Simulation summary

β-Si3N4(0001) with 6.0 NH2 and 6.0 NH per nm², etch step (*N)2(*NH)Sn(NH2) + HF(g) + H2O(g) → (*N)2(*NH)SnF + H2O(g) + NH3(g) (HF replacing NH2, with H2O as the proton's relay; Sn in place of the reacting Si atom), 1.50 nm² cell
functional: r²SCAN+rVV10
remark: not checked against measurements; a proton is already shared or passed in the adsorbed state
co-adsorption energy of both molecules before reaction (negative if bound): -1.54 eV

a-SiO2 with a free-OH surface coverage of 1.4 groups/nm², etch step (*O)2Si(OH)2 + H2O(g) + H2O(g) → (*O)Si(OH)3 + *OH + H2O(g) (H2O breaking the Si-O back bond, with a second H2O as the proton's relay; once the site has reacted with 1 H2O), initial d(Si-O) = 1.61, 1.62, 1.63, 1.63 Å at the reacting Si, 1.63 Å bond broken, cell area 1.45 nm²
functional: RPBE//r²SCAN+rVV10
remark: not checked against measurements; one patch of a glass that a learned potential made; one site of one small amorphous model; the surface is metastable, as it has a lower form
co-adsorption energy of both molecules before reaction (negative if bound): -0.07 eV
reaction energy (from the separated reactants to the separated products): 0.25 eV
reaction energy (from the separated reactants to the separated products, at the best site found): -0.40 eV
reaction energy (from the separated reactants to the adsorbed products, before desorption): 0.14 eV